Computed values

| compound | symmetry | system | theory | calculated Eg [eV] | experiment |
|---|---|---|---|---|---|
| Bi3 Nb2 Ta1 | #109 | - | mBEEF | 0.00 | - |
| O1 Pb1 | #62 | -2% biaxial strain in the (100) plane | HSE | 2.48 | unstrained O1 Pb1 (phase not stated): band gap = 2.76 eV |
| Ag1 Ta1 Zr1 | #129 | - | HISS | 0.00 | - |
| Ag1 Ga1 Pt2 | #139 | - | HISS | 0.00 | - |